Calculated properties

Formula, Space group, Method, Result
Y3Mg2Zr2, Cmmm, r²SCAN, mean Bader basin volume (Y) 23.4 Å³; mean Bader basin volume (Mg) 29.2 Å³; mean Bader basin volume (Zr) 32.1 Å³
TiTeSe4, C2/m, r2SCAN+rVV10, mean Bader basin volume (Ti) 9.9 Å³; mean Bader basin volume (Te) 21.1 Å³; mean Bader basin volume (Se) 30.0 Å³
Mo3TlTe3, "P63/m, no. 176", r2SCAN+rVV10, mean Bader basin volume (Tl) 29.7 Å³; mean Bader basin volume (Mo) 15.3 Å³; mean Bader basin volume (Te) 35.0 Å³
C28H28N4O2S2, P-1, r2SCAN+rVV10, mean Bader basin volume (C) 10.4 Å³; mean Bader basin volume (H) 6.1 Å³; mean Bader basin volume (O) 13.2 Å³; mean Bader basin volume (N) 14.9 Å³; mean Bader basin volume (S) 31.2 Å³